Computed values

When rocksalt MgO with 1 Mg replaced by Be in a supercell of 16 formula units ((001) film clamped to the lattice of NbN, space group Cm, pseudocubic axes a ≤ b) is calculated with PBEsol on r2SCAN+rVV10 geometries (remark: this method missed its lab check), the optical permittivity along a is 3.31, the optical permittivity along b is 3.31 and the optical permittivity along c is 3.14.
When perovskite BaTiO3 with 1 Ti vacancy and 2 O vacancies in 8 formula units (lowest arrangement found, stress-free, space group Cm, pseudocubic axes a ≤ b ≤ c) is calculated with DFT-PBEsol (remark: the same calculation in PBEsol on the r2SCAN+rVV10 structure missed its lab check), the optical permittivity along a is 5.49, the optical permittivity along b is 5.49 and the optical permittivity along c is 5.25.
We ran DFT (LDA) on anatase TiO2 ((112) film at +3% biaxial strain, space group C2/c, the ideal anatase cell's axes a ≤ b) (remark: the same calculation in PBEsol on the r2SCAN+rVV10 structure missed its lab check) and found that its optical permittivity along a is 6.91, its optical permittivity along b is 6.91 and its optical permittivity along c is 6.39.
We ran DFT-PBEsol on (In, F) co-doped anatase TiO2 (1 In_Ti + 1 F_O in 8 f.u.) (lowest arrangement found, stress-free, space group Cmm2, the ideal anatase cell's axes a ≤ b) (remark: the same calculation in PBEsol on the r2SCAN+rVV10 structure missed its lab check) and found that its optical permittivity along a is 5.81, its optical permittivity along b is 6.33 and its optical permittivity along c is 5.82.
We ran r2SCAN+rVV10 on Hf-substituted perovskite SrTiO3 (1 Hf on Ti sites per 4 formula units) (stress-free, space group P1, pseudocubic axes a ≤ b ≤ c) (remark: not checked against measurements; its symmetry isn't settled; from finite fields, so perhaps 2-3% low) and found that its optical permittivity along a is 5.06, its optical permittivity along b is 5.06 and its optical permittivity along c is 4.94.
We ran DFT (LDA) on tellurium-alloyed rutile TiO2 containing 1 Te in place of Ti per 16 formula units (stress-free, space group Fmm2, the ideal rutile cell's axes a ≤ b) (remark: the same calculation in PBEsol on the r2SCAN+rVV10 structure missed its lab check) and found that its optical permittivity along a is 8.00, its optical permittivity along b is 8.00 and its optical permittivity along c is 9.68.
When Ca-substituted perovskite SrTiO3 (4 Ca on Sr sites per 8 formula units) (one quasi-random cell, (001) film at +3% biaxial strain, space group Pm, pseudocubic axes a ≤ b) is calculated with PBEsol on r2SCAN+rVV10 geometries (remark: this method missed its lab check; for one orientation of the dopants), the optical permittivity along a is 5.18, the optical permittivity along b is 5.40 and the optical permittivity along c is 5.77.
When rocksalt MgO with 1 Mg replaced by Be in a supercell of 16 formula units ((001) film at +2% biaxial strain, space group Cm, pseudocubic axes a ≤ b) is calculated with DFT-PBEsol (remark: the same calculation in PBEsol on the r2SCAN+rVV10 structure missed its lab check), the optical permittivity along a is 3.25, the optical permittivity along b is 3.25 and the optical permittivity along c is 3.18.
When (Al, F) co-substituted perovskite SrTiO3 (1 Al on Ti sites and 1 F on O sites per 4 formula units) (lowest arrangement found, stress-free, space group P4, pseudocubic axes a ≤ b ≤ c) is calculated with PBEsol on r2SCAN+rVV10 geometries (remark: this method missed its lab check), the optical permittivity along a is 5.35, the optical permittivity along b is 5.35 and the optical permittivity along c is 5.09.
When rutile-phase TiO2 containing 2 Ga in place of Ti and 1 vacant O site per 8 formula units (lowest arrangement found, (110) film clamped to the lattice of MoO2, space group P1, the ideal rutile cell's axes a ≤ b) is calculated with r2SCAN+rVV10 (remark: not checked against measurements; for one orientation of the dopants; from finite fields, so perhaps 2-3% low), the optical permittivity along a is 4.93, the optical permittivity along b is 4.92 and the optical permittivity along c is 5.77.
When rutile TiO2 with 1 Ga for Ti and 1 P for Ti in 8 formula units (lowest arrangement found, stress-free, space group P1, the ideal rutile cell's axes a ≤ b) is calculated with DFT-PBEsol (remark: the same calculation in PBEsol on the r2SCAN+rVV10 structure missed its lab check; functionals give different space groups), the optical permittivity along a is 6.09, the optical permittivity along b is 6.08 and the optical permittivity along c is 7.44.
We ran PBEsol on r2SCAN+rVV10 geometries on (In, F) co-substituted perovskite SrTiO3 (1 In on Ti sites and 1 F on O sites per 4 formula units) (lowest arrangement found, stress-free, space group P1, pseudocubic axes a ≤ b ≤ c) (remark: this method missed its lab check) and found that its optical permittivity along a is 5.32, its optical permittivity along b is 4.88 and its optical permittivity along c is 5.18.
We ran PBEsol on r2SCAN+rVV10 geometries on Sn-substituted perovskite SrTiO3 (4 Sn on Ti sites per 8 formula units) (one quasi-random cell, stress-free, space group Cc, pseudocubic axes a ≤ b ≤ c) (remark: this method missed its lab check) and found that its optical permittivity along a is 5.03, its optical permittivity along b is 5.00 and its optical permittivity along c is 5.00.
When C-substituted perovskite SrTiO3 (1 C on Ti sites per 8 formula units) (stress-free, space group P1, pseudocubic axes a ≤ b ≤ c) is calculated with PBEsol on r2SCAN+rVV10 geometries (remark: this method missed its lab check), the optical permittivity along a is 5.40, the optical permittivity along b is 5.44 and the optical permittivity along c is 5.41.
We ran DFT-PBEsol on rutile TiO2 with 2 Al for Ti and 2 interstitial H in 8 formula units (lowest arrangement found, stress-free, space group P1, the ideal rutile cell's axes a ≤ b) (remark: the same calculation in PBEsol on the r2SCAN+rVV10 structure missed its lab check) and found that its optical permittivity along a is 5.59, its optical permittivity along b is 5.69 and its optical permittivity along c is 6.67.
When TiO2 (anatase, 8 f.u.) with 2 of the Ti sites occupied by Bi and 1 of the O sites vacant (lowest arrangement found, stress-free, space group P-1, the ideal anatase cell's axes a ≤ b) is calculated with PBEsol on r2SCAN+rVV10 geometries (remark: this method missed its lab check; the anatase cell is probably only metastable), the optical permittivity along a is 5.74, the optical permittivity along b is 6.22 and the optical permittivity along c is 5.98.
We ran PBEsol on r2SCAN+rVV10 geometries on defective CaTiO3 in the perovskite structure with 2 H_int and 1 calcium vacancy per 8-formula-unit cell (lowest arrangement found, stress-free, space group P1, pseudocubic axes a ≤ b ≤ c) (remark: this method missed its lab check) and found that its optical permittivity along a is 6.01, its optical permittivity along b is 5.84 and its optical permittivity along c is 5.64.
We ran PBEsol on r2SCAN+rVV10 geometries on perovskite SrHfO3 ((001) film at +3% biaxial strain, space group Pnma, pseudocubic axes a ≤ b) (remark: this method missed its lab check) and found that its optical permittivity along a is 4.47, its optical permittivity along b is 4.47 and its optical permittivity along c is 4.40.
We ran DFT (LDA) on perovskite BaTiO3 with 1 Al and 1 Ta both substituting for Ti per 8 formula units (lowest arrangement found, stress-free, space group Cm, pseudocubic axes a ≤ b ≤ c) (remark: the same calculation in PBEsol on the r2SCAN+rVV10 structure missed its lab check) and found that its optical permittivity along a is 5.97, its optical permittivity along b is 5.92 and its optical permittivity along c is 5.92.
When a (111)-oriented SrTiO3/CaTiO3 perovskite superlattice (1 and 1 cation planes in turn, stress-free, space group Pmn21, pseudocubic axes a ≤ b ≤ c) is calculated with DFT (LDA) (remark: the same calculation in PBEsol on the r2SCAN+rVV10 structure missed its lab check), the optical permittivity along a is 6.32, the optical permittivity along b is 6.30 and the optical permittivity along c is 6.30.
We ran PBEsol on r2SCAN+rVV10 geometries on rutile-phase TiO2 containing 1 Ba in place of Ti and 1 vacant O site per 8 formula units (lowest arrangement found, stress-free, space group Cm, the ideal rutile cell's axes a ≤ b) (remark: this method missed its lab check; the rutile cell is partly reconstructed) and found that its optical permittivity along a is 5.24, its optical permittivity along b is 5.24 and its optical permittivity along c is 5.74.
We ran DFT-PBEsol on the anatase polymorph of TiO2 doped substitutionally with 1 Be (for Ti) and interstitially with 2 H per 8 formula units (lowest arrangement found, stress-free, space group P1, the ideal anatase cell's axes a ≤ b) (remark: the same calculation in PBEsol on the r2SCAN+rVV10 structure missed its lab check) and found that its optical permittivity along a is 6.37, its optical permittivity along b is 5.86 and its optical permittivity along c is 5.58.
We ran DFT-PBEsol on Ba-substituted perovskite SrTiO3 (4 Ba on Sr sites per 8 formula units) (one quasi-random cell, (001) film at +2% biaxial strain, space group Ama2, pseudocubic axes a ≤ b) (remark: the same calculation in PBEsol on the r2SCAN+rVV10 structure missed its lab check; for one orientation of the dopants) and found that its optical permittivity along a is 5.61, its optical permittivity along b is 5.61 and its optical permittivity along c is 6.14.
We ran DFT-PBEsol on Ruddlesden-Popper-type Sr3Ti2O7 with zirconium substituting for 2 of the titanium atoms in 2 formula units (lowest arrangement found, stress-free, space group P21, the ideal Ruddlesden-Popper cell's axes a ≤ b) (remark: the same calculation in PBEsol on the r2SCAN+rVV10 structure missed its lab check) and found that its optical permittivity along a is 4.88, its optical permittivity along b is 4.88 and its optical permittivity along c is 4.76.
We ran PBEsol on r2SCAN+rVV10 geometries on SrTiO3 (perovskite, 4 f.u.) with Al-for-Ti substitution (×2) and O vacancy (×1) (lowest arrangement found, stress-free, space group P4/mmm, pseudocubic axes a ≤ b ≤ c) (remark: this method missed its lab check) and found that its optical permittivity along a is 4.76, its optical permittivity along b is 4.76 and its optical permittivity along c is 5.02.
When rutile TiO2 with 1 Sr for Ti and 1 O vacancy in 16 formula units (lowest arrangement found, stress-free, space group Cm, the ideal rutile cell's axes a ≤ b) is calculated with DFT (LDA) (remark: the same calculation in PBEsol on the r2SCAN+rVV10 structure missed its lab check; the rutile cell is partly reconstructed; the rutile cell can't hold a distortion that may lower it), the optical permittivity along a is 6.59, the optical permittivity along b is 6.59 and the optical permittivity along c is 7.81.
We ran DFT (LDA) on a rutile TiO2/ZrO2 (001) superlattice (3 and 1 cation planes in turn, stress-free, space group Imma, the ideal rutile cell's axes a ≤ b) (remark: the same calculation in PBEsol on the r2SCAN+rVV10 structure missed its lab check) and found that its optical permittivity along a is 6.43, its optical permittivity along b is 6.43 and its optical permittivity along c is 7.53.
We ran PBEsol on r2SCAN+rVV10 geometries on anatase TiO2 with 1 Sc for Ti and 1 P for Ti in 8 formula units (lowest arrangement found, stress-free, space group Cm, the ideal anatase cell's axes a ≤ b) (remark: this method missed its lab check) and found that its optical permittivity along a is 6.27, its optical permittivity along b is 5.80 and its optical permittivity along c is 5.34.
When rutile-phase TiO2 containing 2 Al in place of Ti and 1 vacant O site per 8 formula units (lowest arrangement found, (110) film at +2% biaxial strain, space group Cm, the ideal rutile cell's axes a ≤ b) is calculated with PBEsol on r2SCAN+rVV10 geometries (remark: this method missed its lab check), the optical permittivity along a is 5.68, the optical permittivity along b is 5.68 and the optical permittivity along c is 6.46.
We ran PBEsol on r2SCAN+rVV10 geometries on rutile-type TiO2 with 1 Ba on the Ti sublattice and 2 F on the O sublattice per 8-formula-unit cell (lowest arrangement found, stress-free, space group Imm2, the ideal rutile cell's axes a ≤ b) (remark: this method missed its lab check; the rutile cell is partly reconstructed) and found that its optical permittivity along a is 5.36, its optical permittivity along b is 5.36 and its optical permittivity along c is 5.59.
We ran DFT-PBEsol on rutile TiO2 with 1 Bi for Ti and 1 F for O in 8 formula units (lowest arrangement found, stress-free, space group Cm, the ideal rutile cell's axes a ≤ b) (remark: the same calculation in PBEsol on the r2SCAN+rVV10 structure missed its lab check) and found that its optical permittivity along a is 6.03, its optical permittivity along b is 6.03 and its optical permittivity along c is 7.29.
When perovskite-phase CaHfO3 ((001) film at -3% biaxial strain, space group P21/m, pseudocubic axes a ≤ b) is calculated with PBEsol on r2SCAN+rVV10 geometries (remark: this method missed its lab check), the optical permittivity along a is 4.48, the optical permittivity along b is 4.38 and the optical permittivity along c is 4.52.